r2SCAN+U shifted to the HSE06 gap gives PbCo(SeO4)2 [C2/m] a refractive index at 589 nm (at 8° from b) of 1.90, a refractive index at 589 nm (at 8° from a) of 1.91 and a refractive index at 589 nm (nearly perpendicular to the ab plane) of 1.96. r2SCAN+rVV10 shifted to the HSE06 gap predicts that Er2OBr3 [C2/m] has a refractive index at 589 nm (at 10° from a) of 2.05, a refractive index at 589 nm (along b) of 2.45 and a refractive index at 589 nm (nearly perpendicular to the ab plane) of 2.58. r2SCAN shifted to the HSE06 gap predicts that V2PbCs2O7 [R-3m] has a refractive index at 589 nm (across c) of 1.96 and a refractive index at 589 nm (along c) of 1.85. r2SCAN shifted to the HSE06 gap gives TaNpO5 [C2/c] a refractive index at 589 nm (at 18° from b) of 2.14, a refractive index at 589 nm (at 17° from c) of 2.15 and a refractive index at 589 nm (nearly perpendicular to the bc plane) of 2.30.